CaCl2, sheet, two layers, parallel, Cl over Cl / optB88-vdW / conduction band minimum below the vacuum level 2.66 eV